Computed values

formula	symmetry	theory	a-axis lattice constant [angstrom]	c-axis length [angstrom]	ρ [g/cm3]	mean NN distance [angstrom]
BaAuAgGe2	I-4m2	r2SCAN	4.632	10.64	8.544	2.809
Rh4SiP	R-3m	r2SCAN	3.923	19.12	9.204	2.374